Simulation summary

Compound & Symmetry & System & Functional & ¹⁷O A_iso [MHz] & Uniaxial hyperfine constant b of the oxygen-17 nucleus (A∥ = a + 2b) [MHz] & Quadrupolar coupling constant χ of oxygen-17 [MHz] & Atomic spin population (Voronoi partitioning) [electrons] \\
\hline
monoclinic HfO2 & P21/c & Nb on Hf's site next to Y on Hf's site, charge +1, spin 1/2, about C1 symmetry, nucleus: O with 2 Hf at 2.14 to 2.16 Å and 1 Y at 2.37 Å, with the most spin & DD-PBE0 on HSE06 geometries & -41.2 & -116 & -14.0 & 0.780 \\
hafnium(IV) silicate & I4_1/amd, no. 141 & N_O-Si_Hf associate, charge -2, spin 1/2, about C1 symmetry, nucleus: O with 1 Si at 1.60 Å and 1 Hf at 2.01 Å, 2.55 Å from the atom with the most spin & DD-PBE0 on HSE06 geometries & -15.2 & -3.41 & -3.54 & 0.027 \\